1. VPt3Zn2 [P4/mmm]: r2SCAN magnitude of the V spin magnetic moment with spin-orbit coupling 1.58 Bohr magnetons
2. EuSnBr4 [R-3m]: r²SCAN+rVV10 magnitude of the Eu spin magnetic moment with spin-orbit coupling 6.84 Bohr magnetons, total spin magnetic moment with spin-orbit coupling 6.94 μB per formula unit
3. Fe5Ni2Ir [I4/mmm]: r2SCAN magnitude of the Ni spin magnetic moment with spin-orbit coupling 0.89 Bohr magnetons, magnitude of the Ir spin magnetic moment with spin-orbit coupling 0.80 Bohr magnetons, total spin magnetic moment with spin-orbit coupling 17.26 μB per formula unit
4. Cs4Sc3PaSe8 [R-3m]: r²SCAN+rVV10 magnitude of the Pa spin magnetic moment with spin-orbit coupling 0.94 Bohr magnetons
5. Pu2HBr3 [C2/m]: r²SCAN+U magnitude of the Pu spin magnetic moment with spin-orbit coupling 4.81 Bohr magnetons, total spin magnetic moment with spin-orbit coupling 11.70 μB per formula unit
6. LiScPuCl6 [P-31c]: r²SCAN+rVV10 magnitude of the Sc spin magnetic moment with spin-orbit coupling 0.26 Bohr magnetons, magnitude of the Pu spin magnetic moment with spin-orbit coupling 5.08 Bohr magnetons, total spin magnetic moment with spin-orbit coupling 5.86 μB per formula unit
7. HfNbNi2Si4 [P4mm]: r2SCAN magnitude of the Ni spin magnetic moment with spin-orbit coupling 0.45 Bohr magnetons, total spin magnetic moment with spin-orbit coupling 1.19 μB per formula unit
8. AgCr4SnSe8 [F-43m]: r2SCAN magnitude of the Cr spin magnetic moment with spin-orbit coupling 2.98 Bohr magnetons, total spin magnetic moment with spin-orbit coupling 12.03 μB per formula unit